Simulation summary

Sc8Te (P-62m), neutral B interstitial, 27-atom cell, Sc-rich | DFT-r2SCAN | E_f -0.20 eV
tetragonal Sc2Ge (P4/nmm), Ge-site Sn (Sn(Ge)), sublattice concentration 1/8 | SOGGA | substitution energy E_sub 0.41 eV
La3Mn2N5 (Immm), (100) surface, 5.4 Å film | DFT (LDA) (remark: not the ground state; doubtful: it includes the strain energy of another functional's geometry) | γ_surf 2.06 J/m2
cubic TiVCrMn (F-43m), (110) surface plane, 4.1 Å thick film | r2SCAN-L | density of states within about 0.2 eV of the Fermi energy 1.531 states/eV per atom
monoclinic GaAlAsSb (Cm) | HSE03 | density of states within about 0.2 eV of the Fermi energy 0.321 states/eV per atom | average vF 10.37 10⁵ m/s
monoclinic Hf6N5 (C2/m), (110) surface plane, 13.7 Å thick film | DFT-PBEsol | workfunction 3.62 eV
orthorhombic CaInAlS4 (Cmcm), neutral antisite Ca on the In sublattice (Ca(In)), supercell of 28 atoms | DFT-HSE06 | calculated maximum bandgap in the neighbourhood of the Fermi energy 2.123 eV | calculated electronic gap between occupied and empty levels 0.000 eV
monoclinic Sc2Zr2O7 (C2/m), (010) surface plane, 8.9 Å thick film | rSCAN (remark: doubtful: it includes the strain energy of another functional's geometry) | γ_surf 1.16 J/m2